compound & symmetry & system & theory & remark & result \\
\hline
α-quartz SiO₂ & P3₂21, trigonal & complex formed by a F interstitial and a H interstitial (Fᵢ–Hᵢ), charge -1, spin 1/2, about C1 symmetry, nucleus: O with 2 Si at 1.61 Å, 2.31 Å from the atom with the most spin & hybrid DFT (HSE06) & this charge is never the stable one & isotropic ¹⁷O hyperfine coupling a -29.8 MHz; axial ¹⁷O hyperfine coupling b (A∥ = a + 2b) -4.49 MHz; quadrupole coupling eQVzz/h of ¹⁷O -5.54 MHz; field-gradient asymmetry η 0.15; net spin on the atom (in its Voronoi cell) 0.026 electrons; net s spin on the atom (in its PAW sphere) 0.003 electrons \\
removal of one chlorine atom from an isolated CuClBr molecule to leave CuBr & - & - & B2GP-PLYP-D3(BJ)//ωB97X-D3(BJ) & not checked against measurements; the double hybrid and the other functionals disagree & bond dissociation energy at 0 K 1.79 eV \\
vapor-phase conversion of TiI₄ and AlH₃ into TiHI₃ and AlH₂I by exchange of ligands & - & - & r2SCAN-D4//ωB97X-D3(BJ) & not checked against measurements & reaction enthalpy at 298 K 27.2 kJ/mol \\
reaction Ni(tmeda)Cl2(g) + [Al(CH3)3]2(g) → Ni(s) + 2 Al(CH3)2Cl(g) + tmeda(g) + C2H2(g) + 2 H2(g) & - & tmeda: tetramethylethylenediamine & optB88-vdW//rev-vdW-DF2 & this method missed its lab check, putting depositions too far uphill & electronic reaction energy 2.38 eV; reaction free energy with each gas at 1 bar (200 °C) -1.15 eV; reaction free energy with each gas at 1 bar (300 °C) -1.77 eV; reaction free energy with each gas at 1 bar (400 °C) -2.39 eV \\
clean p(2×2)-reconstructed Ge(100) surface with asymmetric (buckled) dimers after uptake of 12.5 Cl atoms/nm² & - & simulation cell with a 1.28 nm² cross-section parallel to the surface & r2SCAN+rVV10 & a rebuilt layer, which a real surface needn't reach; this method missed its lab check on level shifts & highest occupied level of the slab (relative to vacuum) -6.70 eV; lowest unoccupied level of the slab (relative to vacuum) -5.26 eV \\
dissociation of adsorbed N$_2$H$_4$ into 2 adsorbed NH$_2$ on Mo(110) at a Cp precoverage of 1.7 nm⁻² & - & 1.75 nm² of surface per periodic cell & optB88-vdW//rev-vdW-DF2 & the same calculation in rev-vdW-DF2 missed its lab check on clean surfaces' barriers; any barrier to entering the layer is left out & energy of the transition state relative to the gas-phase reactant -1.22 eV \\
the reaction SiCl2OCH(CH2N(CH3)2)(CH3)* → dmap* + SiCl2* on Si-terminated NiSi2(111) & - & dmap: 1-dimethylamino-2-propoxide & harmonic transition-state theory on r2SCAN+rVV10//rev-vdW-DF2 & the same calculation in rev-vdW-DF2 missed its lab check on barriers & log10 of the forward rate constant in s⁻¹ (200 °C) 5.7; log10 of the forward rate constant in s⁻¹ (300 °C) 6.9; log10 of the forward rate constant in s⁻¹ (400 °C) 7.7; log10 of the backward rate constant in s⁻¹ (300 °C, per site at unit coverages) 9.1 \\
reaction Al(EtCp)Cl2* → AlCl2* + (EtCp)* on Al/Ni-terminated NiAl(110) & - & - & harmonic transition-state theory on rev-vdW-DF2 & this method missed its lab check on barriers; the saddle has no imaginary mode on a rigid slab & log10 of the forward rate constant in s⁻¹ (200 °C) 9.0; log10 of the forward rate constant in s⁻¹ (300 °C) 9.6; log10 of the forward rate constant in s⁻¹ (400 °C) 10.0; log10 of the backward rate constant in s⁻¹ (300 °C, per site at unit coverages) 9.7; log10 of the reaction probability per collision from the gas (300 °C) 0.0 \\
HfSiO4 & I41/amd & Si on Hf's site, in its lowest form at each charge & DD-r2SCAN & the supercell may bias an open shell's anisotropy; not checked against measurements & lowest principal value of the elastic dipole (positive if it expands the crystal) (charge -1, Fermi level at the valence band top) -0.5 eV; middle principal value of the elastic dipole (positive if it expands the crystal) (charge -1, Fermi level at the valence band top) 4.5 eV; highest principal value of the elastic dipole (positive if it expands the crystal) (charge -1, Fermi level at the valence band top) 8.9 eV \\
rhombohedral BaTiO₃ & - & Hf at the Ba position (Hf(Ba)) & DFT (r2SCAN) & the spin is unsure & unpaired electrons (charge +2) 0.0; unpaired electrons (charge +1) 1 \\
an isolated pair of neutral Br and Bi atoms & - & lowest electronic state found, head-on collision, by centre-of-mass energy & scalar-relativistic CCSD(T) & not checked against measurements; lacks spin-orbit coupling, which matters here & distance of closest approach (at 1 eV) 2.045 Å; distance of closest approach (at 3 eV) 1.954 Å; distance of closest approach (at 10 eV) 1.770 Å; distance of closest approach (at 30 eV) 1.533 Å; distance of closest approach (at 100 eV) 1.233 Å \\
Al3Sc & Pm-3m & Ti on Al's site at the antiphase boundary on (111), with a shift of 1/2[1-10] & RPBE on r2SCAN geometries & not checked against measurements & segregation energy (on the site nearest the fault plane, negative if bound) -0.087 eV; segregation energy (on the lowest site near the fault, negative if bound) -1.050 eV \\
tetragonal (P42/nmc) ZrO2 with N on 3.12% of the anion sites and F on 3.12% of the anion sites & - & supercell of Zr₃₂O₆₀N₂F₂, σ_ij = 0 for all components & DFT-PBEsol & the same calculation in r2SCAN+rVV10 missed its lab check & mean static permittivity (at fixed strain) 59.9; lowest principal static permittivity (at fixed strain) 20.7; middle principal static permittivity (at fixed strain) 68.4; highest principal static permittivity (at fixed strain) 90.7 \\
gaseous MnCpF⁻ & - & septet, anion of: (cyclopentadienyl)fluoromanganese & r2SCAN-D4//ωB97X-D3(BJ) & a ground state's spin is unsure; the ion may have a lower form & electronic energy of the quintet relative to the septet 0.07 eV \\
N-vacancy defect near the interface between Si₃N₄ and Si(001) & - & 2.4 Å from interface 1 in a-Si₃N₄, coordinated by 3 Si & HISS & one site in one model; includes a wider rearrangement of the stack; not converged with the cell's size; the same calculation in HSE06 missed its lab check & transition level above valence band of Si (+1/-1) 1.13 eV \\
InGaZnO₄ (amorphous) & - & O atom (bonded to 2 In and 1 Ga; 3.59 Å from the defect) at interstitial H (charge +1; as a hydroxyl; nearest metals In at 2.5 Å, In at 2.7 Å, Ga at 2.7 Å, Ga at 2.9 Å and In at 3.1 Å) & HSE06 on r2SCAN geometries & such values missed their lab check; a learned potential made the glass & quadrupole coupling C_Q of ¹⁷O 5.82 MHz \\
CH₂NC* on the Mo/N-terminated β-Mo₂N(001) surface & - & - & rev-vdW-DF2 & the program warned about an electronic state & net Bader charge on the adsorbate -1.21 e; work function change on adsorption (one adsorbate per 1.08 nm²) 0.01 eV; highest harmonic wavenumber of the adsorbate 3099 cm-1 \\
gas-phase reaction MoOF3 → MoF3 + O & - & - & optB88-vdW//PBE0-D3(BJ) & not checked against measurements & reaction enthalpy at 298 K 650.0 kJ/mol \\
amorphous In-Ga-Zn oxide (In:Ga:Zn = 2:1:1) & - & O atom (of a hydroxyl; neighbours Ga at 1.87 Å (which has 4 O), Ga at 1.94 Å (6 O); H at 1.007 Å; 1.01 Å from the defect) at interstitial H (charge +1; as a hydroxyl; nearest metals Ga at 2.3 Å, In at 2.4 Å, Ga at 2.5 Å, Ga at 2.8 Å and In at 3.0 Å), 1 eV broadening, energy scale calibrated to ZnO's measured peak & r2SCAN with a full core hole & such values missed their lab check; a learned potential made the glass & onset of the O K-edge absorption (where the cross-section reaches 0.25 Mb) 534.26 eV; centroid of the O K-edge absorption (over 528 to 548 eV) 540.12 eV; peak energy of the O K-edge absorption (1st of 2 peaks) 537.7 eV; peak energy of the O K-edge absorption (2nd of 2 peaks) 539.5 eV \\
oxidative attack of HO₂⁻ on the Si–Si bond of the SiF₃–SiH₃ cluster model of Si in water & - & 1 M etchant, +3 explicit H2O, multi-step oxidation & ωB97M-V/SMD//B3LYP-D4 & this method missed its lab check; no saddle was found, so a constrained structure stands in for it & Gibbs energy of the first transition state relative to the separated reactants (Si-O forms, 25 °C) 27.6 kJ/mol \\
Si-I & - & complex formed by Pd on a lattice site and a H interstitial (Pd(Si)–Hᵢ), M_tot = 0 μ_B at q = +1, M_tot = 1 μ_B at q = 0 & hybrid DFT (HSE06) & such energies were too low in their lab check & vertical emission energy if radiative (electron capture at charge +1) 0.59 eV; vertical photoionization energy (electron release from charge 0) 0.83 eV; vertical emission energy if radiative (hole capture at charge 0) 0.31 eV; vertical photoionization energy (hole release from charge +1) 0.55 eV \\
cubic RuSi & Pm-3m, cubic & free-standing (100) slab, 1.9 nm thick,, thickness 13 atomic layers, two Si-terminated surfaces, T = 300 K, I ∥ [010] & PBEsol on rescaled r2SCAN geometries & not checked against measurements & ballistic conductance per width 16.1 G₀/nm; ballistic conductance per cross-sectional area 0.660 ×10¹⁵ S/m²; ratio to the bulk's ballistic conductance per area 1.45; ratio to the bulk's conductivity (at the same constant relaxation time) 0.771 \\
orthorhombic Al₂NiSc & Cmcm, orthorhombic & r²SCAN geometry, a < c < b setting & HSE06 + Boltzmann transport with a constant mean free path & the same calculation in r2SCAN missed its lab check; so anisotropic that a polycrystal's value can lie far from the mean & apparent carrier density from the size of the mean Hall coefficient at 295 K 2.79 ×10²² cm⁻³; Hall mobility at 295 K per nm of mean free path 1.41 cm²/(V s) \\
SiClF₃(ads) on Si-terminated MoSi₂(112), tetragonal phase & - & - & detailed balance with unit sticking on r2SCAN+rVV10//rev-vdW-DF2 & the same calculation in rev-vdW-DF2 missed its lab check on binding energies & log10 of the desorption rate constant in s⁻¹ (200 °C) 12.9; log10 of the desorption rate constant in s⁻¹ (300 °C) 13.3; log10 of the desorption rate constant in s⁻¹ (400 °C) 13.5 \\
hydrogen interstitial (H_i) in a-In-Ga-Zn-O with In:Ga:Zn = 2:3:1 & - & site average & HSE06 (relaxed in HSE06) + transition-state theory with r2SCAN prefactors & a learned potential made the glass; not checked against measurements; in r2SCAN it would probably ionise first at some sites & log10 of the lowest-barrier hop's rate per second (charge -1, H moves among the metals, at 100 °C) 0.7; log10 of the lowest-barrier hop's rate per second (charge -1, H moves among the metals, at 250 °C) 4.3; log10 of the lowest-barrier hop's rate per second (charge -1, H moves among the metals, at 400 °C) 6.3 \\
non-crystalline In–Ga–Zn oxide with [In]:[Ga]:[Zn] = 1:4:1 & - & O atom (bonded to 1 In and 2 Ga; 3.42 Å from the defect) at an O vacancy (charge +2; the missing O was bonded to 1 In and 2 Ga; nearest metals Ga at 2.4 Å, In at 2.5 Å, Ga at 2.9 Å, Ga at 2.9 Å and Ga at 3.3 Å) & DFT (r2SCAN) & not checked against measurements; a learned potential made the glass; without the cell's charged background, about 0.2 eV higher per unit of positive charge; with the core hole its sign may differ & initial-state O 1s binding-energy shift (relative to its element's mean in the defect-free film) 0.19 eV; initial-state O 1s binding-energy shift (relative to the same atom without the defect) 0.47 eV \\
orthorhombic YRhB₄ & Pbam, orthorhombic & relaxed using the r2SCAN functional, c the shortest axis and b the longest & r2SCAN + SOC & - & mean Fermi velocity 3.96 ×10⁵ m/s \\
clean W(110) & - & Ru atom (in C5H5Ru; bonded to 5 C, and to 4 W of the surface) of the adsorbed product of the step RuCp2 → Ru(C5H5)* + C5H5*, θ = 0.88 nm⁻² & r2SCAN ΔSCF on r2SCAN+rVV10 geometries & not checked against measurements; the product may have lower forms; less sure for a transition metal in a compound & core-level Ru 3d5/2 binding-energy shift (relative to Ru bonded to 10 C in gaseous RuCp2, after adding the adsorbate-free surface's work function) -1.23 eV; initial-state part of the Ru 3d5/2 shift (relative to Ru bonded to 10 C in gaseous RuCp2, after adding the adsorbate-free surface's work function) 1.82 eV; final-state (screening) part of the Ru 3d5/2 shift (relative to Ru bonded to 10 C in gaseous RuCp2, after adding the adsorbate-free surface's work function) -3.05 eV \\
OH-terminated amorphous Ta₂O₅ (4.7 OH nm⁻²) & - & reaction O-H* + Hf(NMe2)4 → O-Hf(NMe2)3* + HNMe2 (Hf(NMe2)4 = tetrakis(dimethylamido)hafnium) at a full inhibitor layer of aniline (bound by aniline + OH* → C6H6N* + H2O; 3.9 per nm²), less one molecule per cell,, cell footprint 1.27 nm² & HSE06-D3(BJ)//r2SCAN+rVV10 & not checked against measurements; one patch of a glass that a learned potential made; the slab has a lower form & reaction energy (from the separated reactants to the adsorbed products) -1.77 eV; reaction energy (from the separated reactants to the separated products) -1.43 eV \\
cleavage of cyclo[CH(SiCl₃)CHCHCHCH]* to give C5H5* and SiCl₃* over Si-terminated PtSi(011) (unit cell with b < a < c) & - & - & optB88-vdW//rev-vdW-DF2 & not checked against measurements & reaction energy (each species adsorbed separately) 0.07 eV \\
bare Cu(111) & - & reaction [C4H9S]* + Hf(MeCp)2Me(OMe) → Me* + [C4H9S]Hf(MeCp)2(OMe) (Hf(MeCp)2Me(OMe) = methoxo(methyl)bis(methylcyclopentadienyl)hafnium) at a full inhibitor layer of butanethiol (bound by BuSH → C4H9S* + ½ H2; 6.1 per nm²), less one molecule per cell,, 1.48 nm² cell & optB88-vdW//r2SCAN+rVV10 & not checked against measurements; from a constrained structure, not a true saddle & transition-state energy (relative to the separated reactants) 3.43 eV; activation barrier (from the adsorbed state) 4.38 eV \\
B + C system (two neutral atoms in free space) & - & lowest-lying state found, measured from the free-atom dissociation limit & scalar-relativistic LDA & not checked against measurements & interaction energy (0.6 Å apart) 57.01 eV; interaction energy (0.7 Å apart) 34.39 eV; interaction energy (0.8 Å apart) 18.53 eV; interaction energy (0.9 Å apart) 8.115 eV; interaction energy (1 Å apart) 1.938 eV; interaction energy (1.1 Å apart) -1.757 eV \\